| Compound | System | Method | Voronoi spin population of the atom [electrons] |
|---|---|---|---|
| β-Si3N4 | silicon antisite on the nitrogen site paired with titanium replacing silicon, charge +3, spin 1, on the N site with 3 Si at a mean 1.74 Å, about Cs symmetry, nucleus: Ti with 6 N at 2.47 to 2.61 Å and 3 Si at 2.71 to 2.80 Å, part of the defect and with the most spin | PBEsol on HSE06 geometries | 1.626 |